Calculated properties

1. (100) rock-salt YBi surface (space group Fm-3m), slab: large: r²SCAN energy of hydrogen adsorption with the regularized-restored SCAN (r²SCAN) functional 0.80 eV, DFT-r2SCAN CO adsorption energy -0.69 eV, ΔE(H*) − ΔE(CO*) computed with r2SCAN 1.49 eV
2. Ba$_{4}$Bi$_{2}$O (space group I4mm): r²SCAN density 6.16 g cm⁻³, formation energy with respect to competing phases -62 meV/atom, cohesive energy (E$_{coh}$) 3.93 eV/atom
3. TlHfO(AsO$_{4}$) (space group P2$_{1}$/c): r²SCAN computed E$_{gap}$ 4.06 eV
4. V$_{4}$B$_{3}$N (space group Cmcm): r²SCAN max. atomic moment 0.66 Bohr magnetons, spontaneous magnetization 0.00 T, magnitude of the spin polarization at the Fermi level 0.00 %, E(lowest non-FM order) − E(FM) -13 meV per magnetic atom
5. (151) ZrGeSi surface (space group Cmcm): PBEsol work function φ 4.21 eV
6. (010) ordered W$_{0.5}$Mo$_{0.5}$O$_{3}$ surface (space group Pmn2$_{1}$): r²SCAN+rVV10 ionisation potential from a semi-local functional 8.52 eV, electron affinity χ from a semilocal functional 6.84 eV
7. Ti$_{3}$ON$_{3}$ (space group I-43m): r²SCAN shear modulus G 125 GPa, elastic modulus (E) 304 GPa
8. Li$_{2}$Mo$_{2}$O$_{7}$ (space group P-1): r²SCAN+rVV10 formation enthalpy -2.22 eV/atom
9. SnGe$_{19}$Si$_{12}$ (space group I-43m): r²SCAN bulk modulus B 80 GPa
10. (10-10) ordered W$_{0.5}$Mo$_{0.5}$B$_{2}$ surface (space group P-6m2): r²SCAN surface energy 3.08 J/m2
11. Co$_{6}$Ni$_{5}$Te$_{2}$ (space group P4mm): r²SCAN bulk modulus B 144 GPa
12. Ra5Hg3Sb (space group Cmmm): r²SCAN+rVV10 average volume per atom 41.8 Å³/atom